Calculated properties

crystal & symmetry & theory & energy by which the lowest direct gap exceeds the band gap with the DD-r2SCANH functional [eV] \\
\hline
BaGa2GeS6 & P1 & DD-r2SCANH with spin-orbit coupling & 0.11 \\
Ca3Al2Si3O12 & Ia-3d & DD-r2SCANH & 0.00 \\